Computed values

Q: What does HSE06 give for oxygen interstitial near the interface between monoclinic ZrO2(001) and amorphous SiO2 (3.6 Å into the monoclinic ZrO2 from interface 1, bonded to 1 O + 3 Zr at charge +2, bonded to 3 Zr at charge -2) (remark: one site in one model; a metastable level; the defect moves or rebonds away from this site; its depth differs with its charge; this method missed its lab check)?
A: The CTL (+1/0) relative to the m-ZrO2 VBM is 1.05 eV, the (+1/0) CTL below the CBM of m-ZrO2 is 4.16 eV, the thermodynamic transition level ε(+1/0) relative to the valence band maximum of amorphous SiO2 is 1.61 eV, the EC − Et (+1/0, a-SiO2) is 5.86 eV, the CTL (0/-1) relative to the m-ZrO2 VBM is 2.73 eV and the (0/-1) CTL below the CBM of m-ZrO2 is 2.48 eV.